Calculations on an O vacancy holding one H (charge 0; as H on metal; the missing O was bonded to 2 In and 1 Zn; nearest metals In at 1.9 Å, In at 2.2 Å, Zn at 2.4 Å, Ga at 3.4 Å and Ga at 3.6 Å) in amorphous form of InGaZnO4 with HSE06 on r2SCAN geometries (remark: not checked against measurements; a learned potential made the glass; it may ionize in a larger cell; this form is never the stable one in HSE06) yield an rms width of the whole ESR spectrum from In, Ga and H hyperfine coupling of 582.8 mT, an RMS field spread σ_B of the whole In, Ga and H EPR hyperfine pattern about its center of gravity (largest single-nucleus contribution excluded) of 148.1 mT and a fractional spin participation ratio in a supercell of approximately 170 atoms of 0.036.